Calculated properties

Crystal  Space group  Method  Largest sphere-integrated spin magnetic moment [μ_B]
Tl2U2SnSe6  C2/m  r2SCAN+rVV10  2.05